r2SCAN run on Li₃PS₄ (I4̄2m) finished: CBM effective mass = 1.11 m_0
r2SCAN+rVV10 run on Mg2GeSiO6 (P21/c) finished: CBM effective mass = 0.48 m_0
PBEsol run on Ba₃CaSe₃Te (Amm2) (remark: doubtful) finished: CBM effective mass = 0.39 m_0
PBEsol run on O₈SiSn₃ (Immm) finished: CBM effective mass = 0.22 m_0
HSE06 run on F₈Ge₂Sn (C2/m), 2D sheet, 2 layers finished: CBM effective mass = 0.95 m_0
LDA run on O₃PbZr (R3̄) finished: CBM effective mass = 0.92 m_0
PBEsol run on BrCl₄Cs₂GeI (I4mm) finished: CBM effective mass = 0.43 m_0
r2SCAN+rVV10+SOC run on HfS₅Se₃Sn₃ (Pm), 2D sheet, 1 layer finished: CBM effective mass = 0.32 m_0